First-principles data

crystal	lab value	theory	remark	result
Si3Ge with an a-Hf2La2O7 overlayer	-	r2SCAN with hybrid band edges	a learned potential made the glass; this method failed its lab check	CBO (insulator relative to the semiconductor) 1.914 eV; VBO (barrier for holes) 2.938 eV
P4/mmm TiAlN2(001) [rock salt (100)] on P-3m1 CaMg2N2(0001)	-	r2SCAN+rVV10 with HSE06 band edges	this method failed a lab check: a barrier's change between two metals on one substrate	Ec − EF at the interface 0.46 eV; EF − Ev at the interface 2.85 eV
Sb(0001) on a matlockite-type LaOBr(001) substrate	-	r2SCAN+rVV10 with HSE06 band edges	-	Ec − EF at the interface 1.76 eV
Pm-3m FeCo(110) on R-3m KErS2(10-14)	-	r2SCAN+rVV10 with HSE06 band edges	this method failed a lab check: a barrier's change between two metals on one substrate; 4f levels left out	Ec − EF at the interface 0.64 eV; EF − Ev at the interface 2.56 eV
AuSn(10-10) [P6_3/mmc]/PdHg(110) [P4/mmm] stack	-	r2SCAN+rVV10	-	separation work 1.50 J m-2; minimum distance across the interface d_min 2.55 Å; ΔΦ (film relative to the substrate) -0.11 eV
Cu(110) [Fm-3m]/MoTe2(001) [P2_1/m] stack	-	r2SCAN+rVV10	-	separation work 1.23 J m-2; minimum distance across the interface d_min 2.56 Å; ΔΦ (film relative to the substrate) -0.21 eV
MoP(10-10) [P-6m2]/W(100) [Pm-3n] stack	-	r2SCAN+rVV10	-	separation work 4.87 J m-2; minimum distance across the interface d_min 2.37 Å; ΔΦ (film relative to the substrate) 0.28 eV
Ge(111) [Fd-3m] with an Al2O3(0001) [R-3c] overlayer	the interface of Ge with Al2O3: conduction band offset = 2.1 eV (Al2O3's edge is the higher, film, oxide grown by ALD, internal photoemission)	r2SCAN+rVV10 with HSE06 band edges	-	valence band offset ΔEv (positive if lower in the substrate) -3.42 eV; conduction band offset ΔEc (positive if lower in the substrate) 4.10 eV
β-Ga2O3(-201)–Gd interface	-	DFT (r2SCAN)	-	interfacial energy -6.79 J m-2
SrMg2N2(0001) [P-3m1] with a La2O3(0001) [P-3m1] overlayer	-	r2SCAN+rVV10 with HSE06 band edges	-	valence band offset ΔEv (positive if lower in the substrate) -2.16 eV; conduction band offset ΔEc (positive if lower in the substrate) 0.17 eV
ZnGa2O4(111) [Fd-3m] with a 4H SiC(10-10) overlayer	-	r2SCAN+rVV10 with HSE06 band edges	-	valence band offset ΔEv (positive if lower in the substrate) 2.69 eV; conduction band offset ΔEc (positive if lower in the substrate) 1.41 eV
Cu(001) on an andalusite-type Al2SiO5(101) substrate	-	r2SCAN+rVV10 with HSE06 band edges	-	Ec − EF at the interface 2.87 eV
F-43m YNiSb(110) on C2/c LuNbO4(110)	-	r2SCAN+rVV10	-	separation work 1.35 J m-2; minimum distance across the interface d_min 1.93 Å; dipole potential step across the interface 1.38 eV
Ag2GeO3(010) [P2_12_12_1] with a Si2N2O(110) [Cmc2_1] overlayer	-	r2SCAN+rVV10 with HSE06 band edges	-	valence band offset ΔEv (positive if lower in the substrate) -0.78 eV; conduction band offset ΔEc (positive if lower in the substrate) 4.64 eV
YB4(100) [P4/mbm]/SrMg2Sb2(0001) [P-3m1] stack	-	r2SCAN+rVV10	-	minimum distance across the interface d_min 2.27 Å; dipole potential step across the interface 0.20 eV
GaP1−xSbx (x = 0.5625)/GaAs1−xSbx (x = 0.75) heterojunction grown on InP(001)	-	HSE06 + spin-orbit coupling	-	conduction band offset ΔEc (positive if lower in the first layer) -0.096 eV; valence band offset ΔEv (positive if lower in the second layer) -0.272 eV; computed energy gap of the first layer 1.002 eV; computed energy gap of the second layer 0.634 eV